Sr5Bi3O in I4/mcm | r2SCAN+rVV10 | density: 6.03 g/cm³ | energy above competing phases: 16 meV/atom | cohesive energy: 3.81 eV/atom
Na$_{4}$Fe(P$_{3}$O$_{9}$)$_{2}$·4H$_{2}$O in P$\bar{1}$ | r2SCAN+U | density: 2.58 g/cm³ | energy above competing phases: 23 meV/atom
AuInSe2 in Cc | r²SCAN | density: 6.99 g/cm³ | energy above competing phases: 25 meV/atom | cohesive energy: 3.17 eV/atom
BaMg$_{3}$Zn$_{2}$ in P6/mmm | r²SCAN | density: 3.77 g/cm³ | energy above competing phases: 13 meV/atom | cohesive energy: 1.83 eV/atom | states at Fermi level: 0.48 per eV per atom